Computed values

[r²SCAN] SnRbSe2S in P-1, phosphorus atom occupying a selenium lattice site (5-fold site), 1 in 12: length of lattice vector a = 6.954 Å, b = 7.109 Å, length of lattice vector c = 7.938 Å, ⟨d⟩ from the doped site to its 2 NNs = 2.385 Å, volumetric strain based on volume per atom = -1.575 %
[r²SCAN+rVV10+SOC] NiZrMg14 in P-6m2, neutral vacant magnesium site (next to 10 Mg and 2 Zr), 32-atom cell: DOS near E_F (about ±0.4 eV) = 0.498 states/eV per atom
[SG4] CdSbO2Cl(110) surface in P21/m, 9.9 Å film: electron affinity (EA) = 3.7 eV
[rVV10] ScSeCl in Pmmn: computed band gap E_g = 1.3 eV
[r²SCAN] Sc3Zn2In in P4/mmm, (110) surface, 11.7 Å film: E_vac − E_F = 4.0 eV
[r²SCAN] CuSr2 in Pnma: length of lattice vector a = 6.861 Å, b = 4.335 Å, length of lattice vector c = 15.60 Å, ρ = 3.419 g cm⁻³, average distance from each atom to its closest neighbor = 2.912 Å, shortest nearest-neighbor distance = 2.468 Å
[PBEsol] ZnK3F6 in I4/m, neutral native fluorine interstitial, 30-atom cell: DOS near E_F (about ±0.4 eV) = 0.567 states/eV per atom
[HSE06] LaScSe3 in P21/m: computed band gap E_g = 1.7 eV
[r²SCAN] InFeHf2(110) surface in P4/mmm, 10.7 Å film: DOS near E_F (about ±0.2 eV) = 0.683 states/eV per atom
[HSE06] TaHf2Ca3N6(100) surface in C2/m, 20.8 Å film: DOS near E_F (about ±0.2 eV) = 0.129 states/eV per atom
[PBEsol] PtHfS3Se, phosphorus atom occupying a selenium lattice site in a sheet, 16.7% P (remark: doubtful): electron affinity (EA) = 5.5 eV
[PBEsol] Zr8Ti in P6/mmm: atomic volume = 21 Å^3/atom